DFT results

[GGA-PBEsol] NaBrF [I4/mmm], on the lattice of NaClF: calculated band gap = 0.72 eV
[RPA@r2SCAN] rhombohedral GaTlF6 [R-3]: formation energy = -2.32 eV/atom